Computed values

According to scalar-relativistic PBE0, a free pair of neutral cadmium and iodine atoms (lowest state found, head-on (180° c.m. scattering), c.m. energies) (remark: not checked against measurements) has a distance of closest approach at 1000 eV of 0.731 Å and a distance of closest approach at 3000 eV of 0.527 Å.

According to scalar-relativistic LDA, a free pair of neutral beryllium and lead atoms (lowest state found, head-on (180° c.m. scattering), c.m. energies) (remark: not checked against measurements) has a distance of closest approach at 300 eV of 0.619 Å, a distance of closest approach at 1000 eV of 0.4059 Å and a distance of closest approach at 3000 eV of 0.2596 Å.

According to scalar-relativistic LDA, a free pair of neutral nickel and rubidium atoms (lowest state found, head-on (180° c.m. scattering), c.m. energies) (remark: not checked against measurements) has a distance of closest approach at 1 eV of 1.695 Å, a distance of closest approach at 3 eV of 1.604 Å, a distance of closest approach at 10 eV of 1.441 Å, a distance of closest approach at 30 eV of 1.245 Å, a distance of closest approach at 100 eV of 1.005 Å and a distance of closest approach at 300 eV of 0.798 Å.

At the scalar-relativistic CCSD(T) level, a free pair of neutral molybdenum and xenon atoms (lowest state found, head-on (180° c.m. scattering), c.m. energies) (remark: not checked against measurements; less sure, as one determinant describes the pair poorly) shows a distance of closest approach at 3 eV of 2.227 Å.

According to scalar-relativistic MP2, a free pair of neutral cobalt and rhenium atoms (lowest state found, head-on (180° c.m. scattering), c.m. energies) (remark: not checked against measurements; lacks spin-orbit coupling, which matters here; far from CCSD(T), as second order isn't enough) has a distance of closest approach at 10 eV of 1.420 Å and a distance of closest approach at 30 eV of 1.263 Å.

At the scalar-relativistic PBE0 level, a free pair of neutral rubidium and tantalum atoms (lowest state found, head-on (180° c.m. scattering), c.m. energies) (remark: not checked against measurements; lacks spin-orbit coupling, which matters here) shows a distance of closest approach at 1 eV of 2.328 Å, a distance of closest approach at 3 eV of 2.073 Å, a distance of closest approach at 10 eV of 1.767 Å, a distance of closest approach at 30 eV of 1.492 Å and a distance of closest approach at 100 eV of 1.191 Å.

At the scalar-relativistic CCSD(T) level, a free pair of neutral cobalt and lead atoms (lowest state found, head-on (180° c.m. scattering), c.m. energies) (remark: not checked against measurements) shows a distance of closest approach at 300 eV of 0.900 Å.

According to scalar-relativistic CCSD(T), a free pair of neutral sulfur and tellurium atoms (lowest state found, head-on (180° c.m. scattering), c.m. energies) (remark: not checked against measurements) has a distance of closest approach at 1 eV of 1.786 Å, a distance of closest approach at 3 eV of 1.722 Å, a distance of closest approach at 10 eV of 1.583 Å, a distance of closest approach at 30 eV of 1.382 Å, a distance of closest approach at 100 eV of 1.094 Å and a distance of closest approach at 300 eV of 0.825 Å.

At the scalar-relativistic PBE0 level, an isolated pair of neutral Tc and Pd atoms (lowest electronic state found, head-on collision, by centre-of-mass energy) (remark: not checked against measurements) shows a distance of closest approach at 1 eV of 1.865 Å, a distance of closest approach at 3 eV of 1.779 Å, a distance of closest approach at 10 eV of 1.603 Å, a distance of closest approach at 30 eV of 1.380 Å, a distance of closest approach at 100 eV of 1.135 Å and a distance of closest approach at 300 eV of 0.914 Å.

According to scalar-relativistic Hartree-Fock, a free pair of neutral tellurium atoms (lowest state found, head-on (180° c.m. scattering), c.m. energies) (remark: not checked against measurements) has a distance of closest approach at 1 eV of 2.168 Å, a distance of closest approach at 3 eV of 2.056 Å, a distance of closest approach at 10 eV of 1.855 Å, a distance of closest approach at 30 eV of 1.604 Å, a distance of closest approach at 100 eV of 1.287 Å and a distance of closest approach at 300 eV of 1.018 Å.

At the scalar-relativistic ωB97M-V level, a free pair of neutral magnesium and scandium atoms (lowest state found, head-on (180° c.m. scattering), c.m. energies) (remark: not checked against measurements) shows a distance of closest approach at 1 eV of 2.508 Å, a distance of closest approach at 3 eV of 2.006 Å, a distance of closest approach at 10 eV of 1.556 Å, a distance of closest approach at 30 eV of 1.228 Å, a distance of closest approach at 100 eV of 0.909 Å and a distance of closest approach at 300 eV of 0.628 Å.

At the scalar-relativistic r2SCAN level, a free pair of neutral neon and cesium atoms (lowest state found, head-on (180° c.m. scattering), c.m. energies) (remark: not checked against measurements) shows a distance of closest approach at 1 eV of 2.278 Å, a distance of closest approach at 3 eV of 1.980 Å, a distance of closest approach at 10 eV of 1.631 Å, a distance of closest approach at 30 eV of 1.297 Å, a distance of closest approach at 100 eV of 0.988 Å and a distance of closest approach at 300 eV of 0.754 Å.

At the scalar-relativistic ωB97M-V level, an isolated pair of neutral Mn and Ru atoms (lowest electronic state found, head-on collision, by centre-of-mass energy) (remark: not checked against measurements) shows a distance of closest approach at 1 eV of 1.794 Å, a distance of closest approach at 3 eV of 1.619 Å, a distance of closest approach at 10 eV of 1.411 Å, a distance of closest approach at 30 eV of 1.225 Å, a distance of closest approach at 100 eV of 1.003 Å and a distance of closest approach at 300 eV of 0.799 Å.

According to scalar-relativistic r2SCAN, a free pair of neutral antimony and xenon atoms (lowest state found, head-on (180° c.m. scattering), c.m. energies) (remark: not checked against measurements) has a distance of closest approach at 1000 eV of 0.746 Å and a distance of closest approach at 3000 eV of 0.535 Å.

At the scalar-relativistic LDA level, a free pair of neutral potassium and rubidium atoms (lowest state found, head-on (180° c.m. scattering), c.m. energies) (remark: not checked against measurements) shows a distance of closest approach at 1000 eV of 0.544 Å and a distance of closest approach at 3000 eV of 0.3727 Å.

According to scalar-relativistic PBE0, a free pair of neutral cobalt and platinum atoms (lowest state found, head-on (180° c.m. scattering), c.m. energies) (remark: not checked against measurements; lacks spin-orbit coupling, which matters here) has a distance of closest approach at 1 eV of 1.750 Å, a distance of closest approach at 3 eV of 1.673 Å, a distance of closest approach at 10 eV of 1.519 Å, a distance of closest approach at 30 eV of 1.321 Å and a distance of closest approach at 100 eV of 1.079 Å.